Simulation summary

When the Cl_O defect (site 1 of 5) in CoC₁₄N₂H₁₈O₅ (space group #6) (1/5 substitution) is calculated with r2SCAN meta-GGA, the calculated widest gap near the Fermi level is 1.139 eV and the calculated gap between filled and empty levels is 0.754 eV.

When the (100) Pd₃Bi surface (space group #51) (film thickness 21.1 Å) is calculated with r2SCAN meta-GGA, the work function is 4.54 eV.

We ran r2SCAN meta-GGA on the (100) Cu₂NiO₃ surface (space group #59) (film thickness 3.9 Å) (remark: not the ground state) and found that its net moment is 0.66 μB per atom.

When ordered Cd₀.₅Zn₀.₅S (space group #25) is calculated with DD-r²SCANH, the calculated widest gap near the Fermi level is 2.856 eV and the calculated gap between filled and empty levels is 2.856 eV.